Simulation summary

ScRuSb (space group P-62m); DFT (r2SCAN); computed band-gap energy (incl. SOC): 0.00 eV
BaMo$_{2}$O$_{5}$(SeO$_{3}$)$_{2}$ (space group Cmc2$_{1}$); DFT (r2SCAN); modulus of rigidity: 27.8 GPa; Young's modulus of elasticity: 71.0 GPa; Poisson coefficient: 0.28; calculated density: 4.43 g/cm^3; modulus of hydrostatic compression: 47.8 GPa; Ranganathan–Ostoja-Starzewski anisotropy index: 0.79